CeAuGa3 (I4mm) was studied in r2SCAN+rVV10 (remark: the magnetic order is undecided), where its magnetic moment equals 0.00 μB per atom.

Within r2SCAN+rVV10, YBiTe3 (R3m) is found to have a magnetic moment of 0.00 μB per atom.